DFT results

r2SCAN+rVV10 gives Ba2SnBiSb (space group Pmmn) a ρ_calc of 6.55 g cm⁻³.
r2SCAN meta-GGA predicts that Sr2Zn2Ga (space group #15) has a ρ_calc of 4.85 g cm⁻³.
r2SCAN meta-GGA gives TiNiPdSn (space group #216) a ρ_calc of 8.98 g cm⁻³.
r2SCAN+U predicts that Ba2NiSbO6 (space group #225) has a ρ_calc of 6.89 g cm⁻³.